DFT results

[r2SCAN] Mo3Cr [P4/nmm], (118) surface: surface energy σ = 2.99 J/m2